Calculated properties

Compound, System, Theory, Remark, Result
amorphous SiO2 with 4.1 OH per nm², "reaction O-[C4H12NSi]* + HfCp(OMe)3 → O-Hf(C5H5)(OMe)2* + [C4H12NSi]OMe (HfCp(OMe)3 = (cyclopentadienyl)trimethoxohafnium) at a full inhibitor layer of bis(dimethylamino)dimethylsilane (bound by SiMe2(NMe2)2 + H* → SiC4H12N* + C2H7N; 2.1 per nm²), 1.45 nm² cell", HSE06-D3(BJ)//r2SCAN+rVV10, not checked against measurements; an unconfirmed saddle; one patch of a glass that a learned potential made; the slab has a lower form, saddle-point energy relative to the isolated reactants 1.06 eV; barrier height measured from the adsorbed state 1.83 eV
clean (0001) surface of ruthenium, "reaction [CH3O3S]* + Hf(NMe2)4 → NMe2* + [CH3O3S]Hf(NMe2)3* (Hf(NMe2)4 = tetrakis(dimethylamido)hafnium) at a full inhibitor layer of methanesulfonic acid (bound by MeSO3H → CH3SO3* + ½ H2; 5.7 per nm²), less one molecule per cell,, 1.57 nm² supercell", optB88-vdW//r2SCAN+rVV10, not checked against measurements, saddle-point energy relative to the isolated reactants 0.62 eV; barrier height measured from the adsorbed state 2.18 eV
"NH2/NH-terminated amorphous Si3N4 (4.3 NH2/nm², 4.3 NH/nm²)", "reaction [C2H3O2]* + Ru(acac)3 → acac* + [C2H3O2]Ru(acac)2 (Ru(acac)3 = tris(acetylacetonato)ruthenium) at a full inhibitor layer of acetic acid (bound by AcOH + NH2* → C2H3O2* + NH3; 4.3 per nm²), 1.16 nm² supercell", rev-vdW-DF2//r2SCAN+rVV10, "not checked against measurements; from a constrained structure, not a true saddle; its edge-sharing tetrahedra may be unusually reactive; one patch of a glass that a learned potential made; the slab has a lower form", saddle-point energy relative to the isolated reactants 3.37 eV
clean (110) surface of tungsten, "reaction MoO2Cl2 → MoO2Cl* + Cl* at a full inhibitor layer of 3-hexyne (bound by hexyne → C6H9* + ½ H2; 3.4 per nm²), 1.48 nm² supercell", rev-vdW-DF2//r2SCAN+rVV10, not checked against measurements; the top may be a constrained point on the way into the layer, saddle-point energy relative to the isolated reactants 0.12 eV